Calculated properties

reaction IrCp(CO)2* → Ir(CO)2* + (Cp)* on Ir(111) precovered with 5.6 NH per nm², surface cell area 1.61 nm²; r2SCAN+rVV10//rev-vdW-DF2 (remark: the same calculation in rev-vdW-DF2 missed its lab check on clean surfaces' barriers; the layer has a lower arrangement that the search missed; the barrier may be too high, as the path starts above the reactants' lowest state; counts from the reactant's rearranged layer; the top may be too high, as its layer is in a higher form than the reactant's; the search may have missed a lower arrangement of the layer; no saddle was found on the path); E_max of the proposed path vs. gas-phase reactant 0.00 eV
the reaction Ru(cymene)(chd)* → Ru(cyclo[CH2CHCHCHCHCH])(cymene)* + H* on Ru(10-15) precovered with 11.8 H per nm², 1.69 nm² cell, chd: 1,3-cyclohexadiene, cymene: p-cymene; rev-vdW-DF2 (remark: this method missed its lab check on clean surfaces' barriers; no saddle, as the path falls straight to the products); E_max of the proposed path vs. gas-phase reactant -3.42 eV
I2(a) → 2 I(a), NiAl(110), Al/Ni termination; optB88-vdW//rev-vdW-DF2 (remark: the same calculation in rev-vdW-DF2 missed its lab check; no saddle, as the path falls straight to the products; a reactant or product has no intact minimum); E_max of the proposed path vs. gas-phase reactant -1.35 eV
HI(a) → H(a) + I(a) on the Rh(111) surface predosed with fluorine to a coverage of 11.9 atoms/nm², surface cell area 1.01 nm²; r2SCAN+rVV10//rev-vdW-DF2 (remark: the same calculation in rev-vdW-DF2 missed its lab check on clean surfaces' barriers; any barrier to entering the layer is left out; no saddle, as the path falls straight to the products; the slab's lower magnetic state isn't used); E_max of the proposed path vs. gas-phase reactant -0.60 eV
the reaction AlH3(N(CH3)3)* → AlH3* + N(CH3)3* on Al/Sc-terminated Al3Sc(111) precovered with 3.0 (Cp) per nm², 2.03 nm² cell; RPBE//rev-vdW-DF2 (remark: may include a further rebuilding of the surface; no saddle was found on the path); E_max of the proposed path vs. gas-phase reactant 0.40 eV